{"compound": "Σ5 (110)/(7-10)[001] asymmetric tilt grain boundary in fcc Ir", "method": "r²SCAN + Landauer transport", "remark": "this method missed its lab check; may not be converged", "RA product [fΩ m²]": 0.683, "average electron reflection coefficient, incident from the (110) grain [%]": 57.8, "average electron reflection coefficient, incident from the (7-10) grain [%]": 58.2, "Landauer–Büttiker conductance per unit area [×10¹⁵ S/m²]": 0.8490}
{"compound": "CsCl-type RuAl(110) / 7.9 H atoms nm⁻² / CsCl-type RuAl(110)", "system": "stacking from bottom to top, close-packed rows parallel", "method": "LAK + Landauer transport", "remark": "the same calculation in r2SCAN missed its lab check on sharp joins of pure metals; an idealized interface", "RA product [fΩ m²]": 0.280, "mean electron reflection probability [%]": 27.5, "Landauer–Büttiker conductance per unit area [×10¹⁵ S/m²]": 0.9825}
{"compound": "Σ17 (334)[1-10] symmetric tilt grain boundary in CsCl-type IrAl", "method": "LAK + Landauer transport", "remark": "the same calculation in r2SCAN missed its lab check on pure metals' clean boundaries; may not be converged", "RA product [fΩ m²]": 11.0, "mean electron reflection probability [%]": 75.6, "Landauer–Büttiker conductance per unit area [×10¹⁵ S/m²]": 0.06881}
{"compound": "FeB-type TiSi(010) / 7.7 O atoms nm⁻² / FeB-type TiSi(010)", "system": "stacking from bottom to top, close-packed rows parallel", "method": "PBEsol + Landauer transport", "remark": "the same calculation in r2SCAN missed its lab check on sharp joins of pure metals; an idealized interface", "RA product [fΩ m²]": 6.21, "mean electron reflection probability [%]": 61.6, "Landauer–Büttiker conductance per unit area [×10¹⁵ S/m²]": 0.09927}
{"compound": "bcc-Mo(110)/Ti2ON/bcc-Mo(110) with a roughly 10 Å melt-quenched Ti2ON layer", "system": "average over 3 small realizations, bottom layer first, close-packed rows parallel", "method": "r²SCAN + Landauer transport", "remark": "this method missed its lab check on sharp joins of pure metals; a learned potential made the glass", "RA product [fΩ m²]": 4.58}
{"compound": "C11b-MoSi2(110)/S (7.1 nm⁻²)/C11b-MoSi2(110) stack", "system": "stacking from bottom to top, close-packed rows parallel", "method": "PBEsol + Landauer transport", "remark": "the same calculation in r2SCAN missed its lab check on sharp joins of pure metals; an idealized interface; sensitive to the cell, as the crystal has few channels", "RA product [fΩ m²]": 9.13, "mean electron reflection probability [%]": 52.6, "Landauer–Büttiker conductance per unit area [×10¹⁵ S/m²]": 0.05754}
{"compound": "the asymmetric 33.6° grain boundary (-2 -13 5)/(-3 -3 2) (Σ33) in fcc Ag", "method": "r²SCAN + Landauer transport", "remark": "this method missed its lab check", "RA product [fΩ m²]": 0.190, "average electron reflection coefficient, incident from the (-2 -13 5) grain [%]": 14.7, "average electron reflection coefficient, incident from the (-3 -3 2) grain [%]": 13.9, "Landauer–Büttiker conductance per unit area [×10¹⁵ S/m²]": 0.7519}
{"compound": "the Σ55 (9-52)[11-2] symmetric tilt grain boundary in bcc W", "method": "LAK + Landauer transport", "remark": "the same calculation in r2SCAN missed its lab check", "RA product [fΩ m²]": 1.86, "mean electron reflection probability [%]": 57.7, "Landauer–Büttiker conductance per unit area [×10¹⁵ S/m²]": 0.3111}
{"compound": "the Σ25 (710)[001] symmetric tilt grain boundary in rock-salt TiN", "method": "r²SCAN + Landauer transport", "remark": "this method missed its lab check on pure metals' clean boundaries; may not be converged", "RA product [fΩ m²]": 1.64, "mean electron reflection probability [%]": 65.2, "Landauer–Büttiker conductance per unit area [×10¹⁵ S/m²]": 0.3987}
{"compound": "the Al-terminated θ-CuAl2(110) / CsCl-type IrAl(110) junction", "system": "listed from the bottom up, matched at 5:8 surface cells, strained by up to 0.1%, each crystal's close-packed rows turned from the last one's by 22°", "method": "PBEsol + Landauer transport", "remark": "the same calculation in r2SCAN missed its lab check on sharp joins of pure metals; an idealized interface; may not be converged; a lower structure may exist", "RA product [fΩ m²]": 4.70, "average reflection probability for electrons incident from the lower CuAl2 [%]": 84.2, "mean electron reflection probability, upper IrAl side [%]": 53.9, "Landauer–Büttiker conductance per unit area [×10¹⁵ S/m²]": 0.1469}
{"compound": "the hcp Ru(0001) / one sheet of 2H-TaS2 / hcp Ru(0001) junction", "system": "listed from the bottom up, matched at 13:9:13 surface cells, strained by up to 1.3%, each crystal's close-packed rows turned from the last one's by 14° then 14°, taking the sheet's zigzag rows", "method": "LAK + Landauer transport", "remark": "the same calculation in r2SCAN missed its lab check on sharp joins of pure metals; an idealized interface", "RA product [fΩ m²]": 6.86, "mean electron reflection probability [%]": 92.0, "Landauer–Büttiker conductance per unit area [×10¹⁵ S/m²]": 0.1341}
{"compound": "Σ19 (116)[1-10] symmetric tilt grain boundary in fcc Cu", "method": "LAK + Landauer transport", "remark": "the same calculation in r2SCAN missed its lab check; may include another fault beside the boundary; a lower structure may exist; may depend on the cell's size", "RA product [fΩ m²]": 0.138, "mean electron reflection probability [%]": 13.4, "Landauer–Büttiker conductance per unit area [×10¹⁵ S/m²]": 0.9729}
{"compound": "asymmetric 41.0° grain boundary (1 -11 7)/(3 -3 1) (Σ57) in fluorite NiSi2", "method": "LAK + Landauer transport", "remark": "the same calculation in r2SCAN missed its lab check on pure metals' clean boundaries", "RA product [fΩ m²]": 4.21, "average electron reflection coefficient, incident from the (1 -11 7) grain [%]": 68.6, "average electron reflection coefficient, incident from the (3 -3 1) grain [%]": 69.3, "Landauer–Büttiker conductance per unit area [×10¹⁵ S/m²]": 0.1639}
{"compound": "Σ13 (320)[001] symmetric tilt grain boundary in rock-salt ZrN", "method": "PBEsol + Landauer transport", "remark": "the same calculation in r2SCAN missed its lab check on pure metals' clean boundaries", "RA product [fΩ m²]": 0.896, "mean electron reflection probability [%]": 50.2, "Landauer–Büttiker conductance per unit area [×10¹⁵ S/m²]": 0.5605}
{"compound": "Σ25 (430)[001] symmetric tilt grain boundary in bcc Nb", "method": "PBEsol + Landauer transport", "remark": "the same calculation in r2SCAN missed its lab check", "RA product [fΩ m²]": 0.460, "mean electron reflection probability [%]": 46.6, "Landauer–Büttiker conductance per unit area [×10¹⁵ S/m²]": 1.013}
{"compound": "fcc Au Σ9[1-10](221) STGB", "method": "PBEsol + spin-orbit coupling + Landauer transport", "remark": "the same calculation in r2SCAN missed its lab check", "RA product [fΩ m²]": 0.384, "mean electron reflection probability [%]": 25.0, "Landauer–Büttiker conductance per unit area [×10¹⁵ S/m²]": 0.6511}
{"compound": "fcc Ir(111) / one sheet of h-BN / fcc Ir(111) junction", "system": "listed from the bottom up, matched at 13:16:13 surface cells, strained by up to 1.2%, each crystal's close-packed rows turned from the last one's by 14° then 14°, the two leads twinned, taking the sheet's zigzag rows", "method": "LAK + Landauer transport", "remark": "the same calculation in r2SCAN missed its lab check on sharp joins of pure metals; an idealized interface", "RA product [fΩ m²]": 7.15, "mean electron reflection probability [%]": 92.9, "Landauer–Büttiker conductance per unit area [×10¹⁵ S/m²]": 0.1300}
{"compound": "Σ25 (430)[001] symmetric tilt grain boundary in CsCl-type NiAl", "method": "r²SCAN + Landauer transport", "remark": "this method missed its lab check on pure metals' clean boundaries; may depend on the cell's size", "RA product [fΩ m²]": 0.468, "mean electron reflection probability [%]": 32.5, "Landauer–Büttiker conductance per unit area [×10¹⁵ S/m²]": 0.6938}
{"compound": "fcc Cu(111) / 4 atomic planes of W2N (fcc metal with ordered N in half of its octahedral holes)(001) / fcc Cu(111) junction", "system": "films in order from the bottom, supercell of 10/3/10 surface cells, strained ≤ 1.4% to match, close-packed rows of each film at 14° then 14° to those of the film below, lower and upper leads as twin variants", "method": "PBEsol + Landauer transport", "remark": "the same calculation in r2SCAN missed its lab check on sharp joins of pure metals; an idealized interface", "RA product [fΩ m²]": 2.03, "mean electron reflection probability [%]": 69.3, "Landauer–Büttiker conductance per unit area [×10¹⁵ S/m²]": 0.3417}
{"compound": "junction of two fcc Rh(001) electrodes with 6.9 C atoms per nm² between them", "system": "stacking from bottom to top, close-packed rows parallel", "method": "r²SCAN + Landauer transport", "remark": "this method missed its lab check on sharp joins of pure metals; an idealized interface", "RA product [fΩ m²]": 0.188, "mean electron reflection probability [%]": 30.8, "Landauer–Büttiker conductance per unit area [×10¹⁵ S/m²]": 1.639}
{"compound": "fcc Cu(111) / Al-terminated Cmmm Al2Ti(001) junction", "system": "written bottom/top, 18:4 surface unit cells matched, mismatch strain up to 2.5%, each crystal twisted by 2° from the previous one (close-packed rows)", "method": "r²SCAN + Landauer transport", "remark": "this method missed its lab check on sharp joins of pure metals; an idealized interface", "RA product [fΩ m²]": 4.35, "mean electron reflectivity seen from the lower Cu [%]": 85.8, "mean electron reflection probability, upper Al2Ti side [%]": 53.0, "Landauer–Büttiker conductance per unit area [×10¹⁵ S/m²]": 0.1593}
{"compound": "Σ39 (752)[-111] symmetric tilt grain boundary in bcc Ta", "method": "PBEsol + Landauer transport", "remark": "the same calculation in r2SCAN missed its lab check", "RA product [fΩ m²]": 0.696, "mean electron reflection probability [%]": 55.2, "Landauer–Büttiker conductance per unit area [×10¹⁵ S/m²]": 0.7926}
{"compound": "Lu-rich antiphase boundary on (1 0 1) with displacement vector 1/2[1 -1 0] in L12 Al3Lu", "method": "LAK + Landauer transport", "remark": "the same calculation in r2SCAN missed its lab check on pure metals' clean boundaries", "RA product [fΩ m²]": 1.35, "mean electron reflection probability [%]": 43.3, "Landauer–Büttiker conductance per unit area [×10¹⁵ S/m²]": 0.3216}
{"compound": "asymmetric 61.9° grain boundary (1 -5 5)/(-7 -1 1) (Σ17) in fluorite PtAl2", "method": "PBEsol + Landauer transport", "remark": "the same calculation in r2SCAN missed its lab check on pure metals' clean boundaries; may depend on the cell's size; a form of nearly equal energy has another resistance; may not be converged", "RA product [fΩ m²]": 1.25, "average electron reflection coefficient, incident from the (1 -5 5) grain [%]": 52.5, "average electron reflection coefficient, incident from the (-7 -1 1) grain [%]": 54.2, "Landauer–Büttiker conductance per unit area [×10¹⁵ S/m²]": 0.4256}